{"formula": "zinc-blende GaAs", "sg": "F-43m", "case": "Ta on Ga's site, charge +1, spin 1/2, about D2d symmetry, nucleus: Ta with 4 As at 2.50 Å, part of the defect and with the most spin", "xc": "HSE", "remark": "transition-metal guests' couplings missed their lab check; much of the isotropic part may be the PAW potential's error; the PAW potential made test molecules' isotropic parts too large; the orbital term is left out, and may be large; the isotropic part lacks core polarization; in a test radical the isotropic part was over 25% off the all-electron value", "principal ¹⁸¹Ta hyperfine value (smallest in size) [MHz]": -80.7, "principal ¹⁸¹Ta hyperfine value (middle in size) [MHz]": -80.7, "principal ¹⁸¹Ta hyperfine value (largest in size) [MHz]": -234}